## aqueous conversion of [MoO(NO3)(OH)2(H2O)2] (distorted octahedral, doublet, ligand bound by 1 O) to [MoO(NO3)(OH)2(H2O)] (octahedral, doublet, ligand bound by 2 O), balanced by liquid water; ligand, in any protonation state: nitrate
PBE0-D3(BJ)/SMD//B3LYP-D4 with no outer waters results
remark: not checked against measurements
standard Gibbs energy change at 25 °C: -5.4 kJ/mol

## aqueous conversion of [Y(C6H6O7)(H2O)5]⁺ (square antiprismatic, singlet, ligand bound by 1 alcohol OH and 2 carboxyl O, protonated at carboxyl O and coordinated alcohol O) to [Y(C6H6O7)(H2O)6]⁺ (square antiprismatic, singlet, ligand bound by 2 carboxyl O, protonated at alcohol O and carboxyl O), balanced by liquid water; ligand, in any protonation state: citrate
ωB97M-V/SMD//B3LYP-D4 with 12 explicit outer waters and a learned potential's vibrations results
remark: not checked against measurements; unsure by about 10 kJ/mol
standard Gibbs energy change at 25 °C: 21.0 kJ/mol

## aqueous conversion of [Sn(C6H4O2)(OH)3(H2O)]⁻ (octahedral, singlet, ligand bound by 2 phenolic O) to [Sn(C6H4O2)(OH)3]⁻ (trigonal bipyramidal, singlet, ligand bound by 2 phenolic O), balanced by liquid water; ligand, in any protonation state: catecholate
LC-ωPBE-D3(BJ)/SMD//B3LYP-D4 with no outer waters results
remark: not checked against measurements
standard Gibbs energy change at 25 °C: 0.2 kJ/mol

## the aqueous conversion of [Hf(HPO4)2(OH)(H2O)2]⁻ (pentagonal bipyramidal, singlet, ligand bound by 4 phosphoryl O, protonated at phosphoryl O ×2) to [Hf(HPO4)(H2PO4)(OH)2(H2O)3]⁻ (pentagonal bipyramidal, singlet, ligand bound by 2 phosphoryl O, protonated at phosphoryl O ×3), balanced by liquid water; ligand, in any protonation state: phosphate
PBE0-D3(BJ)/SMD//B3LYP-D4 with no outer waters results
remark: not checked against measurements
standard Gibbs energy change at 25 °C: 13.7 kJ/mol

## aqueous conversion of [Ce(C6H5O7)(OH)(H2O)4] (square antiprismatic, singlet, ligand bound by 1 alcohol O and 2 carboxyl O, protonated at carboxyl O) to [Ce(C6H5O7)(OH)(H2O)3] (capped octahedral, singlet, ligand bound by 1 alcohol O and 2 carboxyl O, protonated at carboxyl O), balanced by liquid water; ligand, in any protonation state: citrate
ωB97M-V/SMD//B3LYP-D4 with no outer waters results
remark: not checked against measurements
standard Gibbs energy change at 25 °C: 2.9 kJ/mol

## aqueous conversion of [Hf(C6H4O2)2(OH)(H2O)2]⁻ (pentagonal bipyramidal, singlet, ligand bound by 4 phenolic O) to [Hf(C6H4O2)2(OH)(H2O)]⁻ (octahedral, singlet, ligand bound by 4 phenolic O), balanced by liquid water; ligand, in any protonation state: catecholate
LC-ωPBE-D3(BJ)/SMD//B3LYP-D4 with no outer waters results
remark: not checked against measurements
standard Gibbs energy change at 25 °C: -5.5 kJ/mol

## aqueous conversion of [Zr(H3SiO4)2(H2O)6]²⁺ (dodecahedral, singlet, ligand bound by 2 O, protonated at O ×6) to [Zr(H3SiO4)2(H2O)4]²⁺ (octahedral, singlet, ligand bound by 2 O, protonated at O ×6), balanced by liquid water; ligand, in any protonation state: silicate
r2SCAN-D4/SMD//B3LYP-D4 with no outer waters results
remark: not checked against measurements
standard Gibbs energy change at 25 °C: 1.0 kJ/mol

## aqueous conversion of [Ce(C2H6O7P2)(OH)(H2O)5]⁺ (dodecahedral, singlet, ligand bound by 2 phosphoryl O, protonated at alcohol O and phosphoryl O ×2) to [Ce(C2H5O7P2)(H2O)7]⁺ (capped square antiprismatic, singlet, ligand bound by 2 phosphoryl O, protonated at alcohol O and phosphoryl O), balanced by liquid water; ligand, in any protonation state: 1-hydroxyethane-1,1-diphosphonate
ωB97M-V/SMD//B3LYP-D4 with 12 explicit outer waters and a learned potential's vibrations results
remark: not checked against measurements; unsure by about 10 kJ/mol
standard Gibbs energy change at 25 °C: 2.0 kJ/mol

## aqueous conversion of [Y(SO4)2(H2O)6]⁻ (square antiprismatic, singlet, ligand bound by 2 sulfuryl O) to [Y(SO4)2(H2O)5]⁻ (capped octahedral, singlet, ligand bound by 2 sulfuryl O), balanced by liquid water; ligand, in any protonation state: sulfate
ωB97M-V/SMD//B3LYP-D4 with 12 explicit outer waters and a learned potential's vibrations results
remark: not checked against measurements; unsure by about 10 kJ/mol
standard Gibbs energy change at 25 °C: 21.0 kJ/mol

## aqueous conversion of [La(C6H4O2)(OH)(H2O)4] (distorted pentagonal bipyramidal, singlet, ligand bound by 2 phenolic O) to [La(C6H4O2)(OH)(H2O)3] (trigonal prismatic, singlet, ligand bound by 2 phenolic O), balanced by liquid water; ligand, in any protonation state: catecholate
LC-ωPBE-D3(BJ)/SMD//B3LYP-D4 with no outer waters results
remark: not checked against measurements
standard Gibbs energy change at 25 °C: -12.5 kJ/mol

## aqueous conversion of [Zr(C4H5NO4)(OH)2(H2O)2] (pentagonal bipyramidal, singlet, ligand bound by 1 amine N and 2 carboxyl O) to [Zr(C4H5NO4)(OH)2(H2O)] (octahedral, singlet, ligand bound by 1 amine N and 2 carboxyl O), balanced by liquid water; ligand, in any protonation state: iminodiacetate
PBE0-D3(BJ)/SMD//B3LYP-D4 with no outer waters results
remark: not checked against measurements
standard Gibbs energy change at 25 °C: 3.3 kJ/mol

## the aqueous conversion of [Ge(C4H4O6)(H2O)] (distorted trigonal pyramidal, singlet, ligand bound by 1 alcohol O and 1 carboxyl O, protonated at alcohol O and carboxyl O) to [Ge(C4H5O6)(OH)(H2O)] (seesaw, singlet, ligand bound by 1 alcohol OH and 1 carboxyl O, protonated at alcohol O, carboxyl O and coordinated alcohol O), balanced by liquid water; ligand, in any protonation state: L-tartrate
PBE0-D3(BJ)/SMD//B3LYP-D4 with no outer waters results
remark: not checked against measurements
standard Gibbs energy change at 25 °C: 27.0 kJ/mol